tetragonal K2CN2 (I4/mmm, tetragonal) by PBEsol+D3 -> formation energy -0.64 eV/atom